First-principles data

With r2SCAN+rVV10, we obtain for La₆Sb₃AsP₂ (C2/m, monoclinic) a CIELAB lightness of 63, a CIELAB a* of 2, a CIELAB b* of -7 and a chroma in the CIE L*a*b* colour space of 7.